According to HSE06, monoclinic Nb2 Se6 Ti1 in #12 has a computed VBM–CBM gap of 0.00 eV.
At the r2SCAN level, monoclinic Co3 Nb2 Pt2 in #12 shows a computed VBM–CBM gap of 0.00 eV.
According to r2SCAN, Au7Sb3 in Immm has a computed VBM–CBM gap of 0.00 eV.
At the HSE06 level, monoclinic Sb1 Se4 Tl5 in #12 shows a computed VBM–CBM gap of 0.46 eV.
At the HSE06 level, tetragonal Eu1 P2 Ru2 in #139 shows a computed VBM–CBM gap of 0.00 eV.
According to HSE06, PbCrNbO6 in P-31c has a computed VBM–CBM gap of 1.99 eV.
At the HSE06 level, monoclinic O8 Pb2 Pt3 in #12 shows a computed VBM–CBM gap of 2.05 eV.
According to HSE06, monoclinic Bi1 O14 P4 Ta1 in #14 has a computed VBM–CBM gap of 4.61 eV.